DFT results

Crystal & Symmetry & Case & Method & Remark & Result \\
\hline
C$_2$H$_{10}$N$_2$O$_5$ & P2$_1$2$_1$2 & biaxially strained by +2.4% in the (100) plane & rVV10 & - & mean electron mass 1.77 electron masses \\
CoMn2NbO6 & P1 & - & HSE06 & - & computed band gap 2.72 eV \\
BAl$_4$As$_4$Sb & I$\bar{4}$m2 & - & PBEsol & - & elastic Debye temperature 371.7 K \\
Sn2MnTe4 & C2/m & spins parallel & LDA & - & volume 28.3 Å³ per atom \\
Ag2SnS2Te & Imm2 & - & HSE06 & - & energy of formation -0.29 eV per atom \\
IrPdNi₄Ge₄Si₂ & I4mm & +1.6% biaxial strain parallel to (100) & r²SCAN & - & lattice constant c 11.63 Å; density 8.696 g/cm³; mean distance to the nearest neighbour 2.381 Å; shortest distance from Si to its first shell of neighbours 2.310 Å; longest distance from Si to its first shell of neighbours 2.740 Å; strain normal to the (100) plane -1.578 % \\
CB$_4$Cl$_6$O & R3m & - & r2SCAN+D4 & doubtful & mean electron mass 2.33 electron masses \\
NdCuCoP2 & I-4m2 & - & PET-OMat-S (machine-learned potential) & - & bulk modulus 110 GPa \\
MgMn$_4$S$_4$Te & I$\bar{4}$m2 & - & MACE-MPA-0 (machine-learned potential) & - & volume 24.5 Å³ per atom \\
KCdFBrCl & Cm & - & PBEsol & - & energy relative to the Pm order with 57% unlike pairs -1.939 meV/atom \\
W2S3 & P21/m & +1% biaxial strain in the (001) plane & r²SCAN & - & lattice constant a 6.189 Å; lattice constant b 3.246 Å; lattice constant c 8.636 Å; density 9.116 g/cm³; mean distance to the nearest neighbour 2.399 Å; shortest distance from W to its first shell of neighbours 2.341 Å \\
Sc$_4$CSeS$_2$ & Cccm & - & HSE06 & doubtful: it includes the strain energy of another functional's geometry & energy relative to the I4/mmm order 11.13 meV/atom \\